At the HSE06 on r²SCAN geometries level, an In atom (with a share of the trapped electrons; neighbours O at 2.09, 2.13, 2.20 and 2.20 Å; nearest metal In at 2.88 Å; 2.76 Å from the defect) at interstitial H (charge -1; as a hydroxyl; nearest metals In at 2.7 Å, In at 2.8 Å, In at 2.8 Å, In at 3.0 Å and In at 3.0 Å) in amorphous InGaZnO_x (In/Ga/Zn molar ratio 10/1/1) (remark: such values missed their lab check, which had only other elements; a learned potential made the glass; metals trap two of the electrons, and in HSE06 such forms are almost never as stable as charge +1; includes a lasting rearrangement of the glass) shows a ¹¹⁵In quadrupolar coupling constant C_Q of 230 MHz and a η$_Q$ of 0.77.
At the DFT (r2SCAN) level, an In atom (bonded to 5 O; to 6 O without the defect; 2.02 Å from the defect) at an O vacancy (charge +2; the missing O was bonded to 3 In; nearest metals In at 2.0 Å, In at 2.3 Å, Zn at 3.3 Å, In at 3.3 Å and In at 3.6 Å) in a-InZnO (In:Zn = 2:1) (remark: such values missed their lab check, which had only other elements; a learned potential made the glass; the structure isn't a minimum in HSE06; includes a lasting rearrangement of the glass) shows a ¹¹⁵In quadrupolar coupling constant C_Q of 337 MHz and a η$_Q$ of 0.28.
According to DFT (r2SCAN), an In atom (bonded to 6 O; 3.07 Å from the defect) at an O vacancy (charge +2; the missing O was bonded to 4 In; nearest metals In at 2.2 Å, In at 2.5 Å, In at 2.5 Å, In at 2.6 Å and In at 3.1 Å) in amorphous InGaZnO_x (In/Ga/Zn molar ratio 4/1/1) (remark: such values missed their lab check, which had only other elements; a learned potential made the glass) has a ¹¹⁵In quadrupolar coupling constant C_Q of -154 MHz and a η$_Q$ of 0.65.
According to LAK on r²SCAN geometries, an In atom (bonded to 6 O; 3.68 Å from the defect) at interstitial H (charge -1; as a hydroxyl; nearest metals Ga at 2.3 Å, Zn at 2.6 Å, In at 2.7 Å, Ga at 2.8 Å and In at 2.8 Å) in amorphous In-Ga-Zn oxide (In:Ga:Zn = 3:1:2) (remark: such values missed their lab check, which had only other elements; a learned potential made the glass; it may ionize in a larger cell; metals trap two of the electrons, and in HSE06 such forms are almost never as stable as charge +1; the sign means little, as η is near 1) has a ¹¹⁵In quadrupolar coupling constant C_Q of 175 MHz.
According to HSE06 on r²SCAN geometries, an In atom (neighbours O at 2.10, 2.11 and 2.19 Å; H at 1.87 and 1.91 Å; nearest metal In at 3.16 Å; 1.87 Å from the defect) at an O vacancy holding two H (charge 0; as two H on metals; the missing O was bonded to 4 In; nearest metals In at 2.1 Å, In at 2.2 Å, In at 2.4 Å, In at 2.9 Å and In at 3.9 Å) in amorphous-phase In$_2$O$_3$ (remark: such values missed their lab check, which had only other elements; a learned potential made the glass) has a ¹¹⁵In quadrupolar coupling constant C_Q of 218 MHz and a η$_Q$ of 0.23.
At the LAK on r²SCAN geometries level, an In atom (with a share of the trapped electrons; neighbours O at 2.22, 2.22, 2.25, 2.50 and 2.58 Å; nearest metal In at 2.86 Å; 1.9 Å from the defect) at an O vacancy (charge 0; the missing O was bonded to 2 In and 2 Zn; nearest metals In at 1.9 Å, In at 1.9 Å, Zn at 2.2 Å, Zn at 2.3 Å and Ga at 3.4 Å) in InGaZnO$_4$ (amorphous, quench rate = 3 K/ps) (remark: such values missed their lab check, which had only other elements; a learned potential made the glass; the sign means little, as η is near 1) shows a ¹¹⁵In quadrupolar coupling constant C_Q of -297 MHz and a η$_Q$ of 0.93.
At the DFT (r2SCAN) level, an In atom (bonded to 6 O; 2.68 Å from the defect) at interstitial H (charge -1; as a hydroxyl; nearest metals Ga at 2.3 Å, Zn at 2.6 Å, In at 2.7 Å, Ga at 2.7 Å and Ga at 3.0 Å) in amorphous InGaZnO_x (In/Ga/Zn molar ratio 3/2/1) (remark: such values missed their lab check, which had only other elements; a learned potential made the glass; it may ionize in a larger cell; metals trap two of the electrons, and in HSE06 such forms are almost never as stable as charge +1) shows a ¹¹⁵In quadrupolar coupling constant C_Q of 154 MHz and a η$_Q$ of 0.85.
According to HSE06 on r²SCAN geometries, an In atom (bonded to 6 O; 2.44 Å from the defect) at interstitial H (charge +1; as a hydroxyl; nearest metals Ga at 2.3 Å, In at 2.4 Å, Ga at 2.6 Å, In at 3.0 Å and In at 3.4 Å) in a-InGaO (In:Ga = 2:1) (remark: such values missed their lab check, which had only other elements; a learned potential made the glass) has a ¹¹⁵In quadrupolar coupling constant C_Q of -279 MHz.
At the LAK on r²SCAN geometries level, an In atom (bonded to 6 O; 3.21 Å from the defect) at an O vacancy holding two H (charge +2; as one H on metal and a hydroxyl; the missing O was bonded to 2 In and 1 Zn; nearest metals In at 1.8 Å, Zn at 2.5 Å, Zn at 2.7 Å, In at 2.8 Å and Zn at 3.2 Å) in amorphous InGaZnO_x (In/Ga/Zn molar ratio 2/1/2) (remark: such values missed their lab check, which had only other elements; a learned potential made the glass; the structure isn't a minimum in HSE06; includes a lasting rearrangement of the glass; the sign means little, as η is near 1) shows a ¹¹⁵In quadrupolar coupling constant C_Q of -123 MHz.
At the DFT (r2SCAN) level, an In atom (bonded to 6 O at 2.07 to 2.34 Å) in amorphous InGaZnO_x (In/Ga/Zn molar ratio 5/1/6) (quenched sample no. 7, free of defects) (remark: such values missed their lab check, which had only other elements; a learned potential made the glass) shows a ¹¹⁵In quadrupolar coupling constant C_Q of 187 MHz and a η$_Q$ of 0.23.
At the LAK on r²SCAN geometries level, an In atom (with a share of the trapped electrons; neighbours O at 2.14, 2.16, 2.33 and 2.48 Å; nearest metal In at 2.90 Å; 4.56 Å from the defect) at interstitial H (charge -1; as a hydroxyl; nearest metals Ga at 2.4 Å, In at 2.4 Å, In at 2.5 Å, In at 2.7 Å and In at 3.5 Å) in a-InGaO (In:Ga = 3:1) (remark: such values missed their lab check, which had only other elements; a learned potential made the glass; metals trap two of the electrons, and in HSE06 such forms are almost never as stable as charge +1; includes a lasting rearrangement of the glass) shows a ¹¹⁵In quadrupolar coupling constant C_Q of -430 MHz and a η$_Q$ of 0.22.
According to HSE06 on r²SCAN geometries, an In atom (bonded to 6 O at 2.15 to 2.28 Å) in a-InZnO (In:Zn = 1:2) (quenched sample no. 5, free of defects) (remark: such values missed their lab check, which had only other elements; a learned potential made the glass) has a ¹¹⁵In quadrupolar coupling constant C_Q of -58 MHz.